Calculated properties

Crystal & Space group & Case & Functional & Remark & Magnetization M [Bohr magnetons per atom] \\
\hline
FeSb2O6 & P312 & - & PBEsol & - & 0.47 \\
CmO2 & Fm-3m & - & HSE03 & - & 2.00 \\
MnCo2Zn & R-3m & - & r2SCAN & not the ground state; doubtful & 0.00 \\
RhNi2Pt2 & C2/m & - & SCAN+rVV10 & - & 0.64 \\
Pd6Mn5Fe & C2/m & - & HSE06 & not the ground state & 2.28 \\
RbCrSe2O8 & P-3 & - & LDA+U & - & 0.25 \\
Rb2CuMnCl6 & P-3m1 & - & mBEEF & - & 0.56 \\
Ti4CoAu & P4/mmm & - & LAK & - & 0.07 \\
Fe3Co2PdNi6 & Pmm2 & - & TM & - & 1.31 \\
Mn3Sn & Fm-3m & -1.5% axial strain in the [001] direction & PBEsol+SOC & not the ground state & 1.71 \\
Hf4Mn & Ibam & (001) biaxial strain, ε = -1% & PBEsol & - & 0.07 \\
Mg6Co2Ag & P-3m1 & - & HSE12s & - & 0.41 \\
Pt6Mn5Fe & C2/m & - & HSEsol & not the ground state & 2.19 \\
CrSCl & P3m1 & under 4 GPa pressure & rev-vdW-DF2 & - & 1.00 \\
ScMnGe & I4/mmm & - & HISS & - & 1.61 \\
Ba2MnP2O8 & C2/m & under biaxial strain of +1.6% in the (001) plane, other dimensions fixed & PBEsol & - & 0.38 \\